With r²SCAN+rVV10, we obtain for Cl2 La2 Si1 (R-3m) a shortest La–Cl bond length of 2.96 Å and a shortest La–Si bond length of 3.05 Å. Calculations on Ag1 Pd1 Y3 (P-1) with r²SCAN yield a mean Bader charge on yttrium atoms of 1.35 e, a mean Bader charge on palladium atoms of -2.26 e and a mean Bader charge on silver atoms of -1.80 e. With r²SCAN, we obtain for SrLaPd2In4 (Amm2) a main component V$_{zz}$ of the EFG tensor at Sr of 4.65 ×10²¹ V/m², an electric field gradient asymmetry η at the strontium nucleus of 0.59, a magnitude of e²qQ/h at the Sr site of 34.3 MHz, a highest nuclear quadrupole resonance frequency of strontium of 5.55 MHz, a main component V$_{zz}$ of the EFG tensor at La of 9.97 ×10²¹ V/m² and an electric field gradient asymmetry η at the lanthanum nucleus of 0.11. With r²SCAN, we obtain for Au1 Pd7 Sb2 (I4/mmm) an atomic volume of 17.7 Å3/atom. With r²SCAN, we obtain for Ca3Zn4Si4 (Immm) a Bader volume averaged over Ca sites of 14.0 Å³, a Bader volume averaged over Zn sites of 18.4 Å³ and a Bader volume averaged over Si sites of 24.7 Å³. With r²SCAN, we obtain for Al1 La2 Sn2 (Immm) a number of electrons in occupied 5d states per La atom of 2.1, a centre of gravity of the occupied La 5d states with respect to the Fermi energy of -1.66 eV, a number of electrons in occupied 4f states per La atom of 0.1, a centre of gravity of the occupied La 4f states with respect to the Fermi energy of -1.33 eV, a number of electrons in occupied 3p states per Al atom of 2.1 and a centre of gravity of the occupied Al 3p states with respect to the Fermi energy of -2.62 eV. With r²SCAN, we obtain for Cu5 Mg1 Zn2 (P4/mmm) a number of electrons in occupied 3d states per Cu atom of 9.8, a centre of gravity of the occupied Cu 3d states with respect to the Fermi energy of -3.21 eV, a number of electrons in occupied 3d states per Zn atom of 10 and a centre of gravity of the occupied Zn 3d states with respect to the Fermi energy of -7.60 eV. Calculations on Cr1 Mo4 V5 (P4/mmm) with r²SCAN yield a V 3d contribution to N(E$_{F}$) in states per eV per V atom of 0.71, a Mo 4d contribution to N(E$_{F}$) in states per eV per Mo atom of 0.47 and a Cr 3d contribution to N(E$_{F}$) in states per eV per Cr atom of 0.68. With r²SCAN+rVV10, we obtain for α-zirconium nitride iodide a magnitude of e²qQ/h at the N site of 0.270 MHz, a highest nuclear quadrupole resonance frequency of nitrogen of 0.260 MHz, a main component V$_{zz}$ of the EFG tensor at I of -16.4 ×10²¹ V/m², an electric field gradient asymmetry η at the iodine nucleus of 0.12, a magnitude of e²qQ/h at the I site of 273 MHz and a highest nuclear quadrupole resonance frequency of iodine of 81.5 MHz. With r²SCAN, we obtain for B2 Ru5 Ta2 W1 (P4/mbm) a ρλ product along the least favorable axis of 362 ×10⁻¹⁶ Ω m². Calculations on Cs2 F7 Ta1 (C2/c) with r²SCAN yield a hole effective mass along the c axis of 17 m_0 and a hole mass along the b-axis of 33 m_0. With r²SCAN, we obtain for In2 Mo15 Se19 (R-3c) a Bader volume averaged over In sites of 30.7 Å³, a Bader volume averaged over Mo sites of 14.1 Å³ and a Bader volume averaged over Se sites of 28.3 Å³. Calculations on ordered Rb$_{0.2}$K$_{0.8}$H (C2/m) with r²SCAN yield an enthalpy of formation of -0.28 eV per atom. With r²SCAN, we obtain for Ba1 Cu1 La1 S3 (Pnma) a hole effective mass along the c axis of 1.5 m_0, a hole mass along the b-axis of 2.2 m_0 and a m$_{h}$* along a of 2.9 m_0. With r²SCAN, we obtain for CsYBeF6 (P21/m) a Bader volume averaged over Cs sites of 32.5 Å³, a Bader volume averaged over Y sites of 11.7 Å³, a Bader volume averaged over Be sites of 1.3 Å³ and a Bader volume averaged over F sites of 14.5 Å³. With r²SCAN+rVV10, we obtain for Al1 Ga1 Te4 Zn1 (I-4) an electron band mass of 0.41 m_0.